First-principles data

DFT-HSE06 gives tetragonal CsBaCl3 in P4/mbm a volumetric mass density of 3.072 g cm⁻³, an avg. NN distance rNN of 3.152 angstrom, a cell parameter a of 8.196 angstrom, a c-axis lattice parameter of 6.059 angstrom and a mean Ba–neighbor distance (6 nearest neighbors) of 3.037 angstrom.

DFT-r2SCAN predicts that monoclinic Sc3Se2Te2 in C2/m has a volumetric mass density of 4.987 g cm⁻³, an avg. NN distance rNN of 2.745 angstrom, a cell parameter a of 13.66 angstrom, a unit-cell parameter b of 4.038 angstrom, a c-axis lattice parameter of 6.849 angstrom and a conventional unit-cell parameter β of 105.1 °.

DFT-HSE06 predicts that orthorhombic HgBe3S2Se2 in Pmm2 has a volumetric mass density of 5.139 g cm⁻³, an avg. NN distance rNN of 2.216 angstrom, a cell parameter a of 3.642 angstrom, a unit-cell parameter b of 3.676 angstrom, a c-axis lattice parameter of 10.85 angstrom and an average Be-site bond length (4 nearest neighbors) of 2.191 angstrom.

DFT-HSE06 predicts that K2SeO4 in I4/mmm has a volumetric mass density of 3.879 g cm⁻³, an avg. NN distance rNN of 2.045 angstrom, a cell parameter a of 3.811 angstrom, a c-axis lattice parameter of 13.04 angstrom and an average Se-site bond length (6 nearest neighbors) of 1.835 angstrom. In experiments on K2SeO4 (Pnma), the density is 3.07 g/cm³ (298 K).

r2SCAN+D3(BJ) predicts that rhombohedral CuSnS3 in R-3 has a volumetric mass density of 4.461 g cm⁻³, an avg. NN distance rNN of 2.256 angstrom, a cell parameter a of 6.223 angstrom, a c-axis lattice parameter of 18.54 angstrom and an average Cu-site bond length (3 nearest neighbors) of 2.180 angstrom.

DFT-r2SCAN gives tetragonal TiZn2Al in P4/mmm a volumetric mass density of 5.787 g cm⁻³, an avg. NN distance rNN of 2.737 angstrom, a cell parameter a of 3.871 angstrom, a c-axis lattice parameter of 3.937 angstrom and an average Ti-site bond length (12 nearest neighbors) of 2.753 angstrom.

DFT-r2SCAN predicts that hexagonal La2S2HF in P-6m2 has a volumetric mass density of 5.284 g cm⁻³, an avg. NN distance rNN of 2.603 angstrom, a cell parameter a of 4.127 angstrom, a c-axis lattice parameter of 7.711 angstrom and a mean S–neighbor distance (12 nearest neighbors) of 3.065 angstrom.

DFT-r2SCAN gives hexagonal Ge3P4 in P63/m a volumetric mass density of 3.435 g cm⁻³, an avg. NN distance rNN of 2.334 angstrom, a cell parameter a of 10.01 angstrom, a c-axis lattice parameter of 3.810 angstrom and an average P-site bond length (3 nearest neighbors) of 2.346 angstrom.